InN3ScY [P3m1] | GGA-PBEsol | bulk modulus: 185 GPa
ordered AgAl0.75In0.25 [P-6m2] | PET-OMAD-S (machine-learned potential) | bulk modulus: 90 GPa